DFT (r2SCAN) predicts that RuNi$_{5}$V$_{2}$ (space group Pbam, No. 55) has an ε$_{2}$^inter(3 eV) of 26 and an ε$_{2}$^inter(5 eV) of 6.9.
r2SCAN+rVV10 gives Ag2BiTe3 (space group Cmcm) an ε$_{2}$^inter(0.5 eV) of 67, an ε$_{2}$^inter(0.75 eV) of 44, an ε$_{2}$^inter(1 eV) of 38, an ε$_{2}$^inter(1.25 eV) of 23, an ε$_{2}$^inter(1.5 eV) of 18 and an ε$_{2}$^inter(2 eV) of 17.
DFT (r2SCAN) gives InRu$_{5}$Ti$_{4}$ (space group P4/mmm, No. 123) an ε$_{2}$^inter(3 eV) of 26 and an ε$_{2}$^inter(5 eV) of 14.
DFT (r2SCAN) gives Y$_{6}$GeP$_{2}$Se$_{3}$ (space group C2/m, No. 12) an ε$_{2}$^inter(3 eV) of 6.5 and an ε$_{2}$^inter(5 eV) of 7.3.